Calculated properties

formula & symmetry & system & theory & remark & substitution energy [eV] \\
\hline
rhombohedral CdZn$_2$S$_3$ & No. 146 & N on the S site (site 4 of 4), substituted fraction x = 1/12 & LDA & doubtful: it includes the strain energy of another functional's geometry & 3.05 \\
trigonal Sn$_2$PtS$_6$ & No. 164 & N on the S site (site 1 of 3), substituted fraction x = 1/24 & SevenNet-l3i5+D3(BJ) (machine-learned potential) & - & 3.09 \\
monoclinic Ta$_5$NbN$_3$ & No. 8 & O on the N site (site 2 of 2), substituted fraction x = 1/9 & GGA-PBE & - & -0.29 \\
diamond cubic Si & No. 227 & Bi at a substitutional site, substituted fraction x = 1/32 & SevenNet-l3i5 (machine-learned potential) & - & 1.77 \\
calcite-type GaBO$_3$ & - & Be on the B site, substituted fraction x = 1/8 & r²SCAN & - & 2.74 \\
tetragonal Re$_3$MoO$_{12}$ & No. 123 & N on the O site (site 4 of 4), substituted fraction x = 1/24 & GGA-PBEsol & - & 3.51 \\
monoclinic HfNbS$_4$ & No. 10 & Sb on the Nb site, substituted fraction x = 1/4 & SevenNet-0 (machine-learned potential) & doubtful: it includes the strain energy of another functional's geometry & 2.02 \\
perovskite KMgF3 & Pm-3m & Sb substituting for Mg, 1 in 7 & GGA-PBEsol & - & 7.57 \\
tetragonal ordered Al$_{0.5}$Ga$_{0.5}$As & No. 123 & Zn on the Al site, substituted fraction x = 1/8 & RPBE & doubtful: it includes the strain energy of another functional's geometry & 0.47 \\
hexagonal WP & No. 187 & S on the P site, substituted fraction x = 1/18 & GGA-PBEsol & - & 0.82 \\
chalcopyrite ZnSnP$_2$ & - & Bi on the Sn site, substituted fraction x = 1/8 & r²SCAN & - & 1.53 \\
trigonal Cd$_3$Zn$_3$S$_4$Se$_2$ & No. 156 & P on the S site (site 1 of 4), substituted fraction x = 1/12 & PBE+D3(BJ) & doubtful: it includes the strain energy of another functional's geometry & 2.54 \\
cubic Ba$_2$TiMnO$_6$ & No. 225 & Pb on the Ba site, substituted fraction x = 1/8 & r²SCAN & not the ground state; doubtful: it includes the strain energy of another functional's geometry & 4.15 \\
tetragonal GeSi$_2$N$_4$ & No. 122 & vanadium on the Ge site, substituted fraction x = 1/4 & GGA-PBE & - & -0.73 \\
Al6P5N & P31m & S substituting for P (site 1 of 2), 1 in 15 & WC & doubtful: it includes the strain energy of another functional's geometry & -0.16 \\
monoclinic Nb$_2$CN & No. 6 & P on the C site (site 1 of 3), substituted fraction x = 1/6 & SevenNet-l3i5 (machine-learned potential) & - & 0.20 \\